Computed values

At the rev-vdW-DF2 level, atomic P adsorbed on Al-terminated RuAl(100) shows a minimum adsorbate–surface P–Al distance of 2.49 Å and a minimum adsorbate–surface P–Ru distance of 2.80 Å.
According to rev-vdW-DF2, adsorbed P2 on Al-terminated Al3Ti(110) has a minimum adsorbate–surface P–Al distance of 2.47 Å, a minimum adsorbate–surface P–Ti distance of 2.62 Å and a P-P bond length of the adsorbed species of 2.22 Å.
At the rev-vdW-DF2 level, P(CH3)2 adsorbed on θ-CuAl2(001) with Al termination shows a minimum adsorbate–surface P–Al distance of 2.41 Å, a C–H bond length in the adsorbate of 1.10 Å and a C–P bond length in the adsorbate of 1.85 Å.